## Zr2NbAg [P4/mmm]
DFT (r2SCAN) results
shortest Zr–Nb bond length: 2.93 Å
shortest Zr–Ag bond length: 3.02 Å

## RbNp2F7 [Cmmm]
DFT (r2SCAN) results
shortest Np–F bond length: 2.31 Å
shortest Rb–F bond length: 3.18 Å

## SnAg₂AsTe₄ [P2/m]
r²SCAN+rVV10 results
shortest Ag–Te bond length: 2.92 Å
shortest As–Te bond length: 2.95 Å
shortest Sn–Te bond length: 3.02 Å

## Zn₇Au₄Ba₃ [C2/m]
DFT (r2SCAN) results
Zn–Zn nearest-neighbor distance: 2.52 Å
shortest Au–Zn bond length: 2.63 Å
shortest Ba–Au bond length: 3.19 Å

## Y2AgIn [P4/mmm]
DFT (r2SCAN) results
shortest Y–Ag bond length: 3.14 Å
shortest Y–In bond length: 3.26 Å

## Pd3RhTe6 [R3]
DFT (r2SCAN) results
shortest Rh–Te bond length: 2.65 Å
shortest Pd–Te bond length: 2.71 Å

## Hf₇CeO₁₆ [P1̄]
DFT (r2SCAN) results
shortest Hf–O bond length: 2.02 Å
shortest Ce–O bond length: 2.16 Å

## CoTlAsCl₆ [P312]
r²SCAN+U+rVV10 results
shortest Co–Cl bond length: 2.45 Å
shortest As–Cl bond length: 2.50 Å
shortest Tl–Cl bond length: 3.14 Å